Computed values

| crystal | system | functional | remark | result |
|---|---|---|---|---|
| a-Ta2O5 with an OH site density of 4.7 sites/nm² | reaction [C4H9S]* + Hf(NMe2)4 → NMe2* + [C4H9S]Hf(NMe2)3 (Hf(NMe2)4 = tetrakis(dimethylamido)hafnium) at a full inhibitor layer of butanethiol (bound by BuSH + OH* → C4H9S* + H2O; 3.1 per nm²), less one molecule per cell,, supercell area of 1.27 nm² | rev-vdW-DF2//r2SCAN+rVV10 | not checked against measurements; one patch of a glass that a learned potential made; the slab has a lower form | reaction energy (from the separated reactants to the adsorbed products) -1.20 eV; reaction energy (from the separated reactants to the separated products) -0.26 eV |
| strained Ge(001)-2x1:H (−3.0% in-plane, negative for compression) | reaction H* + H* → H2(g) (recombinative desorption) at neighbouring atoms of two dimers in one row (Ge-H and Ge-H), surface supercell of 2.41 nm² | HSE06-D3(BJ)//r2SCAN+rVV10 | not checked against measurements | reaction energy (to the separated products) 1.67 eV; reaction energy (to the adsorbed products, before desorption) 1.68 eV; desorption energy of the gaseous product -0.01 eV |
| Si2H6(ads) → SiH3SiH2(ads) + H(ads) on MoSi2(112) (tetragonal, Si termination, Mo precoverage 19.4 nm⁻²) | A = 1.24 nm² | RPBE//rev-vdW-DF2 | not checked against measurements; the surface itself rearranges; the layer rearranges into a lower form than its reference; an adsorbed state may be short-lived; it may split as it lands; a pose with a barely broken bond is lower | reaction energy (each species adsorbed separately) -0.50 eV |
| step in which adsorbed CH3OH and adsorbed F react to give adsorbed CH3O and adsorbed HF on Ir(211) | - | RPBE//rev-vdW-DF2 | not checked against measurements | reaction energy (each species adsorbed separately) 0.04 eV |
| elementary step CH3N(CH)CH2* + * → CH3N(CH)CH* + H* on Ni(111) | - | RPBE//rev-vdW-DF2 | not checked against measurements | reaction energy (each species adsorbed separately) -0.07 eV |
| otherwise H-passivated Si(001)-2×1 surface with non-rebonded SB steps | reaction SiH2CH3* + H* → SiH2* + CH4(g) (elimination from an adsorbed fragment; the group's CH3 leaves with the other site's H) at two neighbouring atoms of a step's edge (Si-SiH2CH3 and Si-H), surface supercell of 4.73 nm² | r2SCAN+rVV10 | not checked against measurements; the path's product lies well above the lowest | reaction energy (to the separated products) 2.18 eV; reaction energy (to the adsorbed products, before desorption) 2.08 eV; desorption energy of the gaseous product 0.10 eV |
| reaction cyclo[C(CH2CH3)CH2CH2CHCH]* → EtCpH* + H* on Ni/Si-terminated NiSi(111) | EtCpH: 1-ethylcyclopentadiene | rev-vdW-DF2 | not checked against measurements | reaction energy (each species adsorbed separately) 0.23 eV |
| decomposition of surface-bound CH2NH2 to CHNH2* and H* on Ru/Si-terminated CsCl-type RuSi (110) | - | rev-vdW-DF2 | not checked against measurements | reaction energy (each species adsorbed separately) 0.33 eV |
| clean silicon (001) 2×1 surface with one phosphorus atom just beneath the site | reaction BH3(g) → BH2* + H* (dissociative adsorption) at the two atoms of one dimer (bare Si and bare Si), surface supercell of 2.36 nm² | HSE06-D3(BJ)//r2SCAN+rVV10 | not checked against measurements; its electronic state is in doubt | reaction energy (from the separated reactants to the product) -2.17 eV |
| a-InGaZnO4 with an OH site density of 6.9 sites/nm² | reaction [C4H9S]* + Ru(tmm)(CO)3 → [C4H9S]Ru(tmm)(CO)2* + CO (Ru(tmm)(CO)3 = tricarbonyl(trimethylenemethane)ruthenium) at a full inhibitor layer of butanethiol (bound by BuSH + OH* → C4H9S* + H2O; 5.2 per nm²), less one molecule per cell,, supercell area of 1.16 nm² | rev-vdW-DF2//r2SCAN+rVV10 | not checked against measurements; one patch of a glass that a learned potential made; the slab has a lower form | reaction energy (from the separated reactants to the adsorbed products) 1.63 eV |
| a-Si2N2O | reaction Si-O + NH3 → Si-NH2 + H-O of one molecule with one Si-O bond, one bond chosen for a low TS, 1.63 Å long, coordination 3 O + 1 N at the attacked Si and 2 Si at the leaving O, angle at that O 120° | PBE0-D3(BJ) on r2SCAN+rVV10 geometries | the same calculation in r2SCAN+rVV10 missed its lab check on reaction energies; a learned potential made the glass; the attacked bond doesn't fully break | reaction energy (from the free gas and the empty glass, negative if favourable) -0.40 eV |
| ZnO(0001) (wurtzite, hydroxylated, bridging OH 5.6/nm²) | reaction aniline → NHPh* + H* (by N-H scission), supercell area of 1.08 nm² | ωB97M-V//r2SCAN+rVV10 | not checked against measurements; the polar slab has an unscreened field | reaction energy (from the separated reactants to the adsorbed products) -1.21 eV |
| reaction TaCp(CO)2* → TaCp(CO)* + CO* on Al-terminated Al3Ta(110) | - | rev-vdW-DF2 | this method puts whole depositions too far uphill | reaction energy (each species adsorbed separately) 0.16 eV |
| step in which adsorbed CH2CC and adsorbed O react to give adsorbed CHCC and adsorbed OH on Co(0001) | - | r2SCAN+rVV10//rev-vdW-DF2 | not checked against measurements | reaction energy (each species adsorbed separately) 0.22 eV |
| OH-terminated a-MoO3 (4.1 OH/nm²) as a model for molybdenum native oxide | reaction OH* + AcOH → OAc* + H2O (AcOH = acetic acid), supercell area of 1.46 nm² | optB88-vdW//r2SCAN+rVV10 | not checked against measurements; one patch of a glass that a learned potential made | reaction energy (from the separated reactants to the adsorbed products) -0.58 eV; reaction energy (from the separated reactants to the separated products) -0.05 eV; desorption energy of the gaseous product 0.53 eV |
| hydroxylated monoclinic ZrO2(-111), with 4.5 bridging OH per nm² | reaction O-H* + RuCp2 → O-Ru(C5H5)* + CpH (RuCp2 = bis(cyclopentadienyl)ruthenium), 1.33 nm² cell | r2SCAN+rVV10 | not checked against measurements | reaction energy (from the separated reactants to the adsorbed products) 0.40 eV; reaction energy (from the separated reactants to the separated products) 2.09 eV; reaction energy (from the separated reactants to the separated products, with the surface annealed) 0.84 eV; desorption energy of the gaseous product 1.68 eV |
| a-Al2O3 | reaction Al-O + HF → Al-F + H-O of one molecule with one Al-O bond, lowest identified by screening such bonds | rev-vdW-DF2 on r2SCAN+rVV10 geometries | the same calculation in r2SCAN+rVV10 missed its lab check on reaction energies; a learned potential made the glass; the search is unsure in glasses with a metal; the attacked bond doesn't fully break | reaction energy (from the free gas and the empty glass, negative if favourable) -1.37 eV |
| clean Mo(110) surface | reaction Mo(NtBu)2(NMe2)2 → Mo(NtBu)2(NMe2)* + NMe2* (Mo(NtBu)2(NMe2)2 = bis(tert-butylimido)bis(dimethylamido)molybdenum) at a full inhibitor layer of (dimethylamino)trimethylsilane (bound by SiMe3(NMe2) → SiC5H14N* + ½ H2; 2.0 per nm²), supercell area of 1.54 nm² | optB88-vdW//r2SCAN+rVV10 | not checked against measurements; a product has no bond to the surface, and might desorb; the inhibitors move aside, over an unknown barrier | reaction energy (from the separated reactants to the adsorbed products) -0.26 eV |
| dissociation step *CCC → *C2 + *C on the Si-terminated (111) facet of CoSi2 | - | rev-vdW-DF2 | not checked against measurements; the surface itself rearranges | reaction energy (each species adsorbed separately) 0.55 eV |
| reaction SiF3N(CH3)2* → N(CH3)2* + SiF3* on Si-terminated IrSi(011) (axes b < a < c) | - | r2SCAN+rVV10//rev-vdW-DF2 | not checked against measurements | reaction energy (each species adsorbed separately) -0.81 eV |
| AlH(CH3)2(a) → Al(CH3)2(a) + H(a) on IrAl(110)-Al/Ir | - | RPBE//rev-vdW-DF2 | this method puts whole depositions too far uphill; a bond is so stretched that an adsorbate may be little more than its pieces | reaction energy (each species adsorbed separately) 0.06 eV |
| the reaction CH3C(CH2)(CH3)N* → CH3C(CH2)CH3* + N* on N-terminated ε-TaN(10-11) | - | r2SCAN+rVV10//rev-vdW-DF2 | not checked against measurements | reaction energy (each species adsorbed separately) -0.48 eV |
| surface reaction AlH(CH3)2F* + RhF5* ⟶ Rh(CH3)F5* + AlH(CH3)F* on the Al/Rh-terminated RhAl(110) slab | - | rev-vdW-DF2 | this method puts whole depositions too far uphill; a pose with a barely broken bond is lower | reaction energy (each species adsorbed separately) 0.70 eV |
| GaN(0001) with 75% of the surface Ga atoms terminated by OH and 25% by H2O | etch step *Ga + *OH + HCl(g) → *Ga-Cl + H2O(g) (HCl turning OH into H2O), cell area 1.05 nm² | ωB97M-V//r2SCAN+rVV10 | not checked against measurements; the polar slab has an unscreened field; the surface is metastable, as it has a lower form | reaction energy (from the separated reactants to the separated products, at the best site found) -0.63 eV |